{"formula": "α-cristobalite SiO2(101) with 4.9 single silanols per nm²", "case": "reaction O-H* + B(OiPr)3 → O-B(OiPr)2* + iPrOH (first ligand exchange), 1.63 nm² cell", "xc": "rev-vdW-DF2//r²SCAN+rVV10", "remark": "r2SCAN+rVV10 missed its lab check on barriers", "forward barrier from the adsorbed state [eV]": 0.85, "transition-state energy relative to the separated reactants [eV]": -0.09, "activation barrier for the reverse reaction, starting from the adsorbed products [eV]": 1.03, "overall energy barrier including desorption (largest rise from any state to a subsequent one) [eV]": 0.85}